We ran r2SCAN on C3NbSiW (space group P3m1) (-0.8% biaxial strain in the (10-10) plane) and found that its near-Fermi-level density of states (DOS, window half-width ≈ 0.2 eV) is 0.395 states/eV per atom, its elastic strain energy is 2.288 meV atom⁻¹ and its mean in-plane stress (negative in compression) is -3.737 GPa. When S3Sn2Te (space group P3m1) is calculated with rev-vdW-DF2, the near-Fermi-level density of states (DOS, window half-width ≈ 0.2 eV) is 0.275 states/eV per atom. We ran PBEsol+SOC on D019 WCo3 (space group P63/mmc) and found that its near-Fermi-level density of states (DOS, window half-width ≈ 0.2 eV) is 0.752 states/eV per atom, its maximum atom-resolved spin moment is 0.345 μB and its maximum absolute local orbital moment is 0.013 μB. We ran PBEsol on gold(II) sulfate (AuSO4) (space group I-4) and found that its near-Fermi-level density of states (DOS, window half-width ≈ 0.2 eV) is 0.682 states/eV per atom. When Mo2PtRh (space group Cmmm) is calculated with HISS, the near-Fermi-level density of states (DOS, window half-width ≈ 0.2 eV) is 0.446 states/eV per atom and the average electron speed at the Fermi level is 6.708 10⁵ m/s. When AlCa3In2 (space group P4/mmm) is calculated with LDA, the near-Fermi-level density of states (DOS, window half-width ≈ 0.2 eV) is 0.504 states/eV per atom. When Pd2Ti (space group I4/mmm) is calculated with WC+SOC, the near-Fermi-level density of states (DOS, window half-width ≈ 0.2 eV) is 0.723 states/eV per atom and the average electron speed at the Fermi level is 3.090 10⁵ m/s. We ran PBEsol on AlPd5 (space group C2/m) (on the lattice of Pd5Sn) and found that its near-Fermi-level density of states (DOS, window half-width ≈ 0.2 eV) is 0.889 states/eV per atom. When AuTa4 (space group Fmmm) (-2% biaxial strain in the (010) plane) is calculated with PBEsol, the near-Fermi-level density of states (DOS, window half-width ≈ 0.2 eV) is 0.867 states/eV per atom, the elastic strain energy is 11.81 meV atom⁻¹ and the mean in-plane stress (negative in compression) is -6.220 GPa. We ran PBEsol on InMg4Zn2 (space group R-3m) (on the lattice of Mg4Au2In) and found that its near-Fermi-level density of states (DOS, window half-width ≈ 0.2 eV) is 0.376 states/eV per atom. We ran GFN1-xTB (tight binding) on CSi7 (space group Amm2) and found that its near-Fermi-level density of states (DOS, window half-width ≈ 0.2 eV) is 0.147 states/eV per atom. We ran LDA on Au3Pt2 (space group R-3m) (-1% biaxial strain in the (0001) plane) and found that its near-Fermi-level density of states (DOS, window half-width ≈ 0.2 eV) is 0.455 states/eV per atom. We ran r2SCAN on BaYPt2 (space group P4/mmm) and found that its near-Fermi-level density of states (DOS, window half-width ≈ 0.2 eV) is 0.446 states/eV per atom, its average electron speed at the Fermi level is 5.977 10⁵ m/s, its direction-averaged Drude plasma frequency is 4.759 eV, its ω_p (basal plane) is 5.164 eV, its intraband plasma energy for polarisation parallel to the c axis is 3.823 eV and its direction-averaged ρλ is 15.80 10⁻¹⁶ Ω m². When η-AuSn4 (space group Ccce) (+1.6% biaxial strain in the (001) plane, other dimensions held) is calculated with PBEsol, the near-Fermi-level density of states (DOS, window half-width ≈ 0.2 eV) is 0.467 states/eV per atom, the elastic strain energy is 5.481 meV atom⁻¹ and the mean in-plane stress (negative in compression) is 2.075 GPa. When NbPt2Se3Te3 (space group P3m1) is calculated with rev-vdW-DF2, the near-Fermi-level density of states (DOS, window half-width ≈ 0.2 eV) is 0.420 states/eV per atom. We ran HSE06 on NZr2 (space group P42/mnm) (on the lattice of Ti2N) and found that its near-Fermi-level density of states (DOS, window half-width ≈ 0.2 eV) is 0.372 states/eV per atom. We ran r2SCAN+SOC on Nb5Ru (space group Cmmm) and found that its near-Fermi-level density of states (DOS, window half-width ≈ 0.2 eV) is 0.734 states/eV per atom. We ran r2SCAN on IrN2PdSr2 (space group Pmmm) and found that its near-Fermi-level density of states (DOS, window half-width ≈ 0.2 eV) is 0.349 states/eV per atom, its direction-averaged Drude plasma frequency is 4.794 eV and its direction-averaged ρλ is 15.46 10⁻¹⁶ Ω m². When GaMgNiSr (space group R3m) is calculated with PBEsol, the near-Fermi-level density of states (DOS, window half-width ≈ 0.2 eV) is 0.584 states/eV per atom, the average electron speed at the Fermi level is 4.894 10⁵ m/s, the isotropic shear modulus μ (Hill approximation) is 23.34 GPa, the Young's modulus E in the Hill approximation is 59.38 GPa, the elastic stiffness coefficient c11 is 106.9 GPa and the elastic stiffness coefficient c12 is 38.17 GPa. When AgLa (space group Pm-3m) is calculated with r2SCAN-L, the near-Fermi-level density of states (DOS, window half-width ≈ 0.2 eV) is 1.039 states/eV per atom and the average electron speed at the Fermi level is 4.486 10⁵ m/s. When AuNiYZn (space group R3m) is calculated with vdW-DF-C09, the near-Fermi-level density of states (DOS, window half-width ≈ 0.2 eV) is 0.558 states/eV per atom and the average electron speed at the Fermi level is 5.350 10⁵ m/s. We ran LDA on GeNi2Ti (space group P63/mmc) and found that its near-Fermi-level density of states (DOS, window half-width ≈ 0.2 eV) is 0.688 states/eV per atom. When SnSiC (space group P-3m1) (-3% uniaxial strain along [1-100]) is calculated with SOGGA, the near-Fermi-level density of states (DOS, window half-width ≈ 0.2 eV) is 0.148 states/eV per atom, the elastic strain energy is 8.454 meV atom⁻¹ and the axial stress under uniaxial loading (tensile positive) is -5.260 GPa. When AuMgPtSc (space group F-43m) (on the lattice of MgScPtCu) is calculated with PBEsol, the near-Fermi-level density of states (DOS, window half-width ≈ 0.2 eV) is 0.438 states/eV per atom, the average electron speed at the Fermi level is 8.788 10⁵ m/s, the direction-averaged Drude plasma frequency is 7.141 eV and the direction-averaged ρλ is 8.240 10⁻¹⁶ Ω m². When Fe3MoSi2 (space group P4/mmm) (+0.8% uniaxial strain along [001]) is calculated with HSE06, the near-Fermi-level density of states (DOS, window half-width ≈ 0.2 eV) is 0.267 states/eV per atom, the elastic strain energy is 0.964 meV atom⁻¹ and the axial stress under uniaxial loading (tensile positive) is 3.521 GPa. When Cu2Zn3 (space group R-3m) is calculated with r2SCAN+D3(BJ), the near-Fermi-level density of states (DOS, window half-width ≈ 0.2 eV) is 0.202 states/eV per atom. When AlLa7 (space group Fm-3m) is calculated with LAK, the near-Fermi-level density of states (DOS, window half-width ≈ 0.2 eV) is 1.308 states/eV per atom. We ran r2SCAN+D3(BJ)-ATM on CuMgPd2 (space group Fm-3m) and found that its near-Fermi-level density of states (DOS, window half-width ≈ 0.2 eV) is 0.171 states/eV per atom, its average electron speed at the Fermi level is 10.12 10⁵ m/s, its direction-averaged Drude plasma frequency is 5.781 eV and its direction-averaged ρλ is 15.14 10⁻¹⁶ Ω m². We ran PBEsol on Al3Ni5 (space group Cmmm) and found that its near-Fermi-level density of states (DOS, window half-width ≈ 0.2 eV) is 0.485 states/eV per atom, its isotropic shear modulus μ (Hill approximation) is 82.99 GPa, its Young's modulus E in the Hill approximation is 216.6 GPa, its ν_H is 0.305, its longitudinal sound speed in the polycrystalline material is 6.559 km/s and its isotropic aggregate V_S is 3.477 km/s. In experiments on it, the Young's modulus is 196 GPa. When Ba2O6YZr (space group C2/m) (-2.4% biaxial strain in the (001) plane) is calculated with HSE06, the near-Fermi-level density of states (DOS, window half-width ≈ 0.2 eV) is 0.695 states/eV per atom, the elastic strain energy is 10.52 meV atom⁻¹ and the mean in-plane stress (negative in compression) is -4.641 GPa. We ran WC on Ca2Ga2In (space group Immm) and found that its near-Fermi-level density of states (DOS, window half-width ≈ 0.2 eV) is 0.631 states/eV per atom. When Cu2Ga3 (space group P-3m1) (+0.75% uniaxial strain along [0001]) is calculated with r2SCAN, the near-Fermi-level density of states (DOS, window half-width ≈ 0.2 eV) is 0.352 states/eV per atom, the elastic strain energy is 0.493 meV atom⁻¹ and the axial stress under uniaxial loading (tensile positive) is 1.067 GPa.